Simulation summary

compound & symmetry & system & method & calculated electronic band gap [eV] & observed \\
\hline
ordered Ba$_{0.5}$Ca$_{0.5}$Ta$_{0.5}$Nb$_{0.5}$O$_{3}$ & F-43m, No. 216 & uniaxial strain ε = +1% along [001] & HISS+SOC & 0.00 & - \\
ZrRu8 & I4/mmm & - & DFT-PBEsol & 0.00 & - \\
Pb2CdBr6 & P-31m & -1% uniaxial strain along [11-20] & DSH & 4.39 & - \\
BaAg$_{2}$GeS$_{4}$ & I222, No. 23 & - & DFT (LDA) & 0.34 & BaAg2GeS4 (tetragonal, I-42m): band gap 2.02 eV \\